DFT results

LAK on r²SCAN geometries gives an In atom (with a share of the trapped electrons; neighbours O at 2.06, 2.42 and 2.43 Å; nearest metal Zn at 3.14 Å; 2.84 Å from the defect) at interstitial H (charge -1; as a hydroxyl; nearest metals In at 2.6 Å, In at 2.7 Å, Ga at 2.8 Å, In at 2.8 Å and In at 3.0 Å) in amorphous InGaZnO$_{4}$ cooled from the melt at 270 K/ps (remark: such values missed their lab check, which had only other elements; a learned potential made the glass; metals trap two of the electrons, and in HSE06 such forms are almost never as stable as charge +1; includes a lasting rearrangement of the glass) a QCC C_Q for In-115 of -545 MHz and an EFG asymmetry parameter η of 0.17.